First-principles data

[PBE+D3(BJ)] CdZn5S6 (P3m1): hole mass (harmonic mean over directions) = 0.607 m_e
[GGA-PBE] rhombohedral Al₂YScO₆ (R32): hole mass (harmonic mean over directions) = 0.949 m_e
[GGA-PBEsol] rhombohedral InScO₃ (R-3c): hole mass (harmonic mean over directions) = 0.747 m_e
[GGA-PBEsol] monoclinic Sn₃GeO₈ (C2/m), -3% biaxial strain in the (001) plane: hole mass (harmonic mean over directions) = 2.843 m_e, energy relative to the unstrained cell = 18.49 meV/atom, mean in-plane stress, positive in tension = -8.467 GPa